First-principles data

HSE06 predicts that Pd on the Sn site in rutile O2Sn (P4_2/mnm, no. 136) (on 1 of 8 sublattice sites) has a computed widest gap near the Fermi level of 2.807 eV and a computed gap between filled and empty levels of 2.807 eV. When undoped O2Sn (P42/mnm) is measured, the band gap is 3.6 eV (bulk).
HSEsol predicts that a (100)-oriented film of Hf2IrCo2 intermetallic (~10 Å thick, indexed on the ordered crystal's axes, outermost Co replaced by Ni) has a density of states within about 0.2 eV of the Fermi level of 0.450 states/eV per atom.
rev-vdW-DF2 gives the (11-20) facet of barium palladium arsenide BaPdAs (P-6m2, no. 187) (film thickness 4.3 Å) a work function of 3.51 eV.
HSE06+D3 gives a free-standing 2D crystal of Bi2Se2Te (R3m, no. 160) (2L) (remark: doubtful) an electron affinity of 4.40 eV.
r2SCAN gives Sn on the Sb site (site 4 of 4) in gallium aluminum antimonide Ga5Al2Sb7 (I-4m2, no. 119) (7.14% Sn-doped) (remark: doubtful) a net spin moment of the cell of 0.407 μB and a largest spin moment on one atom of 0.066 μB.
r2SCAN+D3(BJ) gives a sheet of InTe (R-3m) (1 layer) an electron affinity of 3.77 eV.
HSE06 predicts that the (10-10) facet of Hf3Pt2NiAl3 intermetallic (P-62m, no. 189) (film thickness 6.1 Å) (remark: doubtful: it includes the strain energy of another functional's geometry) has a surface energy of 2.27 J/m2.
AM05 predicts that Sr3Ca2Al5Sn intermetallic (P-6m2, no. 187) has a density of states within about 0.4 eV of the Fermi level of 0.443 states/eV per atom.